{"formula": "barium lanthanum oxide (Ba3LaO4)", "sg": "#12", "xc": "r2SCAN", "C_abs/V of a small sphere in water (400–700 nm) [μm²/μm³]": 3.2, "C_abs/V of a small sphere in water (700–1350 nm) [μm²/μm³]": 40}
{"formula": "scandium platinum boride (ScPt2B)", "sg": "#180", "xc": "r2SCAN", "C_abs/V of a small sphere in water (400–700 nm) [μm²/μm³]": 12, "C_abs/V of a small sphere in water (700–1350 nm) [μm²/μm³]": 4.4}
{"formula": "scandium rhodium selenide (Sc7Rh2Se2)", "sg": "#44", "xc": "r2SCAN", "C_abs/V of a small sphere in water (400–700 nm) [μm²/μm³]": 17, "C_abs/V of a small sphere in water (700–1350 nm) [μm²/μm³]": 6.3}
{"formula": "intermetallic NiPd3Al4", "sg": "#123", "xc": "r2SCAN", "C_abs/V of a small sphere in water (400–700 nm) [μm²/μm³]": 30, "C_abs/V of a small sphere in water (700–1350 nm) [μm²/μm³]": 2.8}
{"formula": "intermetallic BaIr2Sn2", "sg": "#139", "xc": "r2SCAN", "C_abs/V of a small sphere in water (400–700 nm) [μm²/μm³]": 20, "C_abs/V of a small sphere in water (700–1350 nm) [μm²/μm³]": 8.1}
{"formula": "calcium tin antimonide (CaSnSb)", "sg": "#129", "xc": "r²SCAN+rVV10", "C_abs/V of a small sphere in water (400–700 nm) [μm²/μm³]": 19, "C_abs/V of a small sphere in water (700–1350 nm) [μm²/μm³]": 6.8}
{"formula": "intermetallic CaYNi2In4", "sg": "#38", "xc": "r2SCAN", "C_abs/V of a small sphere in water (400–700 nm) [μm²/μm³]": 16, "C_abs/V of a small sphere in water (700–1350 nm) [μm²/μm³]": 6.4}
{"formula": "gold copper silicide (Au2CuSi)", "sg": "#44", "xc": "r2SCAN", "C_abs/V of a small sphere in water (400–700 nm) [μm²/μm³]": 16, "C_abs/V of a small sphere in water (700–1350 nm) [μm²/μm³]": 4.2}